First-principles data

When NiPdPtMn in P2/m, monoclinic is calculated with DFT-r2SCAN, the mean distance from the Mn site to its 12 nearest neighbours is 2.705 Å.